Calculated properties

(POCl3)2(Cl2) (P-1) by PBE+D3 => net magnetic moment μ 0.00 μ_B/atom
PtAlSb (F-43m) by r2SCAN meta-GGA => K0 125 GPa
NaTlTa2O6 (R-3) by r2SCAN meta-GGA => calculated lowest direct bandgap 4.15 eV
CsPaO3 (Fd-3m) by r2SCAN meta-GGA => ρ_calc 6.82 g cm⁻³, energy above the lowest-energy combination of other phases -138 meV atom⁻¹, cohesive energy per atom 6.42 eV/atom